{"compound": "amorphous InGaZnO4 (cooled at 270 K/ps)", "system": "O atom (bonded to 2 In and 1 Ga; 3.62 Å from the defect) at an O vacancy holding one H (charge -1; as H on metal; the missing O was bonded to 2 In and 2 Ga; nearest metals Ga at 1.8 Å, Ga at 2.3 Å, In at 2.5 Å, Zn at 3.4 Å and In at 3.5 Å)", "method": "HSE06 on r²SCAN geometries", "remark": "such values missed their lab check; a learned potential made the glass; the structure isn't a minimum in HSE06; it may ionize in a larger cell; metals trap two of the electrons, and in HSE06 such forms are almost never as stable as charge +1; includes a lasting rearrangement of the glass", "¹⁷O quadrupolar coupling constant C_Q [MHz]": 5.06}